When ZnCu2Al2Te6 [P1] is calculated with PET-OMat-S (machine-learned potential), the energy of formation is -0.28 eV/atom.

When Ge4SSe3 [Cmc21, No. 36] is calculated with rev-vdW-DF2, the energy of formation is -0.28 eV/atom.

We ran PET-OMat-S (machine-learned potential) on ZrMn6AlIn4Sn [P-6m2, No. 187] and found that its energy of formation is -0.01 eV/atom.

We ran SG4 on Ca3Zn11 [Immm] and found that its energy of formation is -0.22 eV/atom.